{"compound": "CuCaTl2Cl6", "space_group": "P4/mmm, no. 123", "method": "r2SCAN+rVV10", "closest Cu–Cl contact distance [Å]": 2.22, "closest Ca–Cl contact distance [Å]": 2.58, "closest Tl–Cl contact distance [Å]": 3.39}
{"compound": "In2ZnCsCl5", "space_group": "I4/mcm, no. 140", "method": "r2SCAN+rVV10", "closest Zn–Cl contact distance [Å]": 2.27, "closest In–Cl contact distance [Å]": 3.12, "closest Cs–Cl contact distance [Å]": 3.52}
{"compound": "Pu2LaCs3Se6", "space_group": "C2/m, no. 12", "method": "r2SCAN+rVV10", "closest Pu–Se contact distance [Å]": 2.95, "closest La–Se contact distance [Å]": 3.02, "closest Cs–Se contact distance [Å]": 3.57}
{"compound": "Sn4GaIn15", "space_group": "P4/mmm, no. 123", "method": "r²SCAN", "closest In–Ga contact distance [Å]": 3.20, "smallest indium–indium separation d_min [Å]": 3.20, "closest In–Sn contact distance [Å]": 3.28}
{"compound": "Ba4TeI4", "space_group": "C2/m, no. 12", "method": "r2SCAN+rVV10", "closest Ba–Te contact distance [Å]": 3.36, "closest Ba–I contact distance [Å]": 3.48}
{"compound": "PtY4Te2Se", "space_group": "P2/m, no. 10", "method": "r2SCAN+rVV10", "closest Y–Pt contact distance [Å]": 2.78, "closest Y–Se contact distance [Å]": 2.90, "closest Y–Te contact distance [Å]": 3.08}
{"compound": "Ca4C3S", "space_group": "P1, no. 1", "method": "r²SCAN", "smallest carbon–carbon separation d_min [Å]": 1.33, "closest Ca–C contact distance [Å]": 2.47, "closest Ca–S contact distance [Å]": 2.74}
{"compound": "Cr2MnZnN", "space_group": "Amm2", "method": "r²SCAN", "closest Mn–N contact distance [Å]": 1.98, "closest Cr–N contact distance [Å]": 1.99, "closest Mn–Zn contact distance [Å]": 2.68}
{"compound": "Zn2CuMn", "space_group": "Fm-3m, no. 225", "method": "r²SCAN", "closest Cu–Zn contact distance [Å]": 2.58, "closest Mn–Zn contact distance [Å]": 2.58}
{"compound": "BiGa2Au9", "space_group": "P6/mmm, no. 191", "method": "r²SCAN", "closest Au–Ga contact distance [Å]": 2.56, "smallest bismuth–bismuth separation d_min [Å]": 3.25}
{"compound": "PdRuNb2", "space_group": "P4/mmm, no. 123", "method": "r²SCAN", "closest Nb–Pd contact distance [Å]": 2.80, "closest Nb–Ru contact distance [Å]": 2.80}
{"compound": "Ru2TeSe3", "space_group": "Pm, no. 6", "method": "r2SCAN+rVV10", "closest Ru–Se contact distance [Å]": 2.37, "closest Ru–Te contact distance [Å]": 2.66}